With DFT-PBEsol, we obtain for FeCo3Ni4B4 in Amm2 a density of states within about 0.4 eV of the Fermi level of 0.893 states/eV per atom, a spin polarisation near the Fermi level of -26.85 %, a largest spin moment on one atom of 1.909 μB and an energy of mixing from FeNiB and CoNiB in the Fmmm structure of 4.764 meV/atom. With PW91, we obtain for the (11-20) surface of VSe in P63/mmc (5.5 Å film) (remark: not the ground state) a density of states within about 0.4 eV of the Fermi level of 0.703 states/eV per atom, a spin polarisation near the Fermi level of 15.16 % and a largest spin moment on one atom of 1.547 μB. Calculations on MoW2GeSi5 in Cm with DFT-PBEsol yield a density of states within about 0.4 eV of the Fermi level of 0.150 states/eV per atom and an energy of mixing from W3GeSi5 and Mo3GeSi5 in the Cm structure of -1.050 meV/atom. With DFT-r2SCAN, we obtain for Zn substituting for Ni in MgLa2Ni2 in P4/mbm (12.5% Zn) a density of states within about 0.4 eV of the Fermi level of 0.754 states/eV per atom.